hydroxylated monoclinic ZrO2(-111), with 4.5 bridging OH per nm², carrying the product of O-H* + Ru(EtCp)(NC4H4) → O-Ru(EtCp)* + pyrrole, H2 adsorbed, 1.33 nm² cell by r2SCAN+rVV10 (remark: the precursor's own reaction is doubtful) -> shortest distance from the molecule's H to the surface's Zr 2.68 Å, total Bader charge of the adsorbed molecule 0.00 e